Computed values

Formula  Space group  System  Method  Remark  Cross-section at the first peak of the O K edge by the Bethe-Salpeter equation [Mb]
Br3 K5 O2  P4/mmm, no. 123  -  the Bethe-Salpeter equation for an X-ray absorption spectrum (on r2SCAN's bands)  -  5.45
Ag2 O8 P2 Zr1  P-3, no. 147  -  the Bethe-Salpeter equation for an X-ray absorption spectrum (on r2SCAN's bands)  at one of O's 2 sites  0.98
O1 S3 Si2  P-31m, no. 162  -  the Bethe-Salpeter equation for an X-ray absorption spectrum (on r2SCAN's bands)  -  2.64
F5 K1 O1 P1  P-1, no. 2  -  the Bethe-Salpeter equation for an X-ray absorption spectrum (on r2SCAN's bands)  -  5.69
Na3 O1 S3 V1  R3m, no. 160  -  the Bethe-Salpeter equation for an X-ray absorption spectrum (on r2SCAN's bands)  -  2.52
Ca2 F12 Hf2 O1  Cm, no. 8  element: O  the Bethe-Salpeter equation for an X-ray absorption spectrum (on r2SCAN's bands)  -  7.75
beta-B2O3  Cmc21  -  the Bethe-Salpeter equation for an X-ray absorption spectrum (on r2SCAN's bands)  at one of O's 2 sites  3.54
Cl5 Ga3 O1  P-1, no. 2  -  the Bethe-Salpeter equation for an X-ray absorption spectrum (on r2SCAN's bands)  -  3.40
F6 N1 O1 Sb1  P1, no. 1  -  the Bethe-Salpeter equation for an X-ray absorption spectrum (on r2SCAN's bands)  -  9.68
F1 Li3 O2  R-3m, no. 166  -  the Bethe-Salpeter equation for an X-ray absorption spectrum (on r2SCAN's bands)  -  5.74
(NO)(PF6) (nitrosonium hexafluorophosphate)  P1, no. 1  -  the Bethe-Salpeter equation for an X-ray absorption spectrum (on r2SCAN's bands)  -  9.91
hexagonal lithium peroxide  -  -  the Bethe-Salpeter equation for an X-ray absorption spectrum (on r2SCAN's bands)  -  5.68
Bi2O2Te (bismuth oxytelluride)  I4/mmm, no. 139  -  the Bethe-Salpeter equation for an X-ray absorption spectrum (on r2SCAN's bands)  -  2.79
Be2 F5 N1 O1  P212121, no. 19  element: O  the Bethe-Salpeter equation for an X-ray absorption spectrum (on r2SCAN's bands)  -  8.75
F5 I1 O1  I4, no. 79  -  the Bethe-Salpeter equation for an X-ray absorption spectrum (on r2SCAN's bands)  -  3.41
F3 O2 V1  Cmcm, no. 63  -  the Bethe-Salpeter equation for an X-ray absorption spectrum (on r2SCAN's bands)  -  2.70
(NO)(BF4) (nitrosonium tetrafluoroborate)  P212121, no. 19  element: O  the Bethe-Salpeter equation for an X-ray absorption spectrum (on r2SCAN's bands)  -  9.20
Bi2 F4 O1  P21/m, no. 11  -  the Bethe-Salpeter equation for an X-ray absorption spectrum (on r2SCAN's bands)  -  2.28
C1 O2 S12  P-1, no. 2  -  the Bethe-Salpeter equation for an X-ray absorption spectrum (on r2SCAN's bands)  -  6.29
F7 O1 P1  C2/m, no. 12  -  the Bethe-Salpeter equation for an X-ray absorption spectrum (on r2SCAN's bands)  -  9.66
fluorite zirconia  -  -  the Bethe-Salpeter equation for an X-ray absorption spectrum (on r2SCAN's bands)  -  1.79
Cs4Na2Y2(O2)F10  Fmmm  -  the Bethe-Salpeter equation for an X-ray absorption spectrum (on r2SCAN's bands)  -  5.74